## C14H10N4O3 (P-1)
hybrid DFT (HSE06) results
calculated minimum direct band gap: 2.36 eV
calculated band gap with SOC: 2.24 eV